DFT-LDA gives CsRbK2Se2 in P4mm a volume of 34.7 Å³/atom. PET-MAD-S 1.6+D3(BJ) (machine-learned potential) predicts that Au2BrI in P-421m (+0.5% uniaxial strain along [110]) has a volume of 29.5 Å³/atom. DFT (PBEsol) gives Cu2InAlS3Se in P1 a hole mass (harmonic mean over directions) of 0.389 m_e, a shear modulus (Hill average) of 29.24 GPa, a Young's modulus (Hill average) of 78.07 GPa, a Poisson's ratio (Hill average) of 0.335 and a longitudinal speed of sound in a polycrystal of 5.072 km/s. HSE06 hybrid DFT gives NaAgF2 in P63/mmc a volume of 13.8 Å³/atom.